First-principles data

Formula	Symmetry	Case	Theory	Result
orthorhombic CsCuBi2S4	Cmcm, #63	Cl_S center (next to 2 Cu), x_Cl = 6.25%	DFT-PBEsol	calculated widest gap near the Fermi level 0.426 eV; calculated gap between filled and empty levels 0.000 eV
Zr10In3Bi3	P-62m	-	DFT-r2SCAN	density of states within about 0.4 eV of the Fermi level 0.636 states/eV per atom